Q: What does hybrid DFT (HSE06) give for an Ga3-coordinated O that takes the place of an N dangling-bond atom near the interface of Si₃N₄ deposited on polar-face GaN (at a depth of 1.0 Å in GaN, measured from interface 2 between its N face (0001̄) and Si₃N₄) (remark: one site in one model)?
A: The length of the shortest bond formed by the O atom, with Ga, charge state 0 is 1.879 Å.